Calculated properties

gas-phase dissociation Sb(NEtMe)2(OH) → Sb(NEtMe)(OH) + NEtMe; r2SCAN-D4//ωB97X-D3(BJ) (remark: not checked against measurements); 0 K bond dissociation energy: 2.17 eV
aqueous conversion of [Pt(CH3N5)(OH)4(H2O)] (octahedral, singlet, ligand bound by 1 ring N, protonated at ring N) to [Pt(CH2N5)(OH)3(H2O)2] (octahedral, singlet, ligand bound by 1 ring N), balanced by liquid water; ligand, in any protonation state: 5-aminotetrazolate; PBE0-D3(BJ)/SMD//B3LYP-D4 with no outer waters (remark: not checked against measurements); standard-state Gibbs free energy change (25 °C): 8.4 kJ/mol
an extra Sn atom in amorphous Ru70Ta30, relaxed from the largest voids, mean over sites; PBEsol on r2SCAN geometries (remark: not checked against measurements; a learned potential made the glass); incorporation energy with respect to bulk Sn: 0.27 eV; insertion energy at the transition state of the easiest hop, with respect to bulk Sn: 2.18 eV
Ag in Fm-3m, free-standing 1.19 nm thick (111) film, 5 atomic layers, with 6.9 O atoms/nm² adsorbed in an ordered layer on the top face; r2SCAN (remark: magnetic here, unlike the bulk, perhaps spuriously); DOS at E$_F$ per conductor atom: 0.302 states/(eV atom)
[SiO(C$_7$H$_4$O$_3$)(OH)$_2$]²⁻ in aqueous solution, tetrahedral, singlet, ligand bound by 1 phenolic O; ligand, in any protonation state: salicylate; B3LYP-D4/C-PCM with no outer waters; largest harmonic vibrational wave number ν̃: 3821 cm^-1
hexagonal gallium nitride, Li incorporated on the Ga sublattice complexed with a F interstitial, net spin moment: 1 μB for charge -2, 0 μB for charge -3; HSE06 (remark: the pair isn't bound at some charges); offset ΔQ of the potential energy curve minima for charge states -2 and -3: 2.70 amu^½ Å; maximum ionic displacement between the -2 and -3 charge states: 0.37 Å
*CH$_3$CH$_2$OH → *CH$_3$CH$_2$O + *H on Ru(0001) predosed with oxygen to 9.8 atoms nm⁻², simulation cell of 1.02 nm² in the surface plane; harmonic transition-state theory on r2SCAN+rVV10//rev-vdW-DF2 (remark: the same calculation in rev-vdW-DF2 missed its lab check on clean surfaces' barriers; any barrier to entering the layer is left out); log₁₀ of the reaction probability per gas-surface collision at 300 °C, without blocking by the layer: -1.8
wurtzite ZnO (0001) slab model (space group P63mc, 6 cation layers, no substrate), 2×2 slab, F⁻ on the positive side and H⁺ on the negative side, each at a coverage of 4 per 36 Å²; PBEsol on r2SCAN+rVV10 geometries (remark: not checked against measurements; the relaxation didn't fully converge; unsure, as the film's gap is nearly or fully closed in r2SCAN+rVV10; without spin, though a triplet is lower in r2SCAN+rVV10; some molecules are loosely bound and turn easily; sensitive to the arrangement of H); electron potential energy in vacuum outside the positive polar surface minus that outside the negative one: 4.43 eV
β-Si3N4 in P63/m, B on Si's site next to Hf on Si's site, charge -1, atom: N with 1 B at 1.52 Å, 1 Si at 1.67 Å and 1 Hf at 1.97 Å, 1.5 Å from the defect; r2SCAN; ground-state q$_{Bader}$(N): -2.06 e; defect-induced change in the Bader charge on nitrogen: 0.25 e
near-interface H_i at the GaAs(001)/pseudomorphic Al$_{0.25}$Ga$_{0.75}$As interface, 0.1 Å deep in GaAs (interface 1), coordination 1 As + 1 Ga in charge state +1, 1 Ga in charge state -1; HISS (remark: one site in one model; the same calculation in HSE06 missed its lab check); effective electron correlation energy, U_eff, of the defect in charge state 0: -0.78 eV
O vacancy with added F near the amorphous Hf$_{0.5}$Zr$_{0.5}$O$_2$/amorphous SiO$_2$ interface, 1.2 Å from interface 1 on the amorphous Hf$_{0.5}$Zr$_{0.5}$O$_2$ side; r2SCAN (remark: one site in one model; a nearby site is lower; a lower state of another sort isn't counted; a lower structure may be missing; not checked against measurements); energy released on binding a free F atom, with the Fermi level at the valence-band maximum of amorphous Hf$_{0.5}$Zr$_{0.5}$O$_2$: 3.81 eV; F binding energy with E$_F$ at midgap of a-Hf$_{0.5}$Zr$_{0.5}$O$_2$ (free-atom reference, positive = bound): 5.92 eV
α-cristobalite SiO2(101) with 4.9 single silanols per nm², band of the O-H stretch of OH bonded to Hf (2 modes per cell) at the reacting site before the step O-Hf(NEtMe)(OH)2* + H2O → O-Hf(OH)3* + HNEtMe (earlier: Hf(NEtMe)4 binds at O-H and loses NEtMe as HNEtMe, then H2O replaces the grafted group's NEtMe with OH, releasing HNEtMe (twice)), 1.6 nm² cell; r2SCAN+rVV10 (remark: such values missed their lab check in r2SCAN+rVV10); lowest harmonic frequency in the band: 3818 cm^-1; harmonic wave number of the uppermost mode in the band: 3852 cm^-1; harmonic infrared absorption frequency for surface-normal polarisation: 3819 cm^-1; ν̃_harm for in-plane polarised light: 3845 cm^-1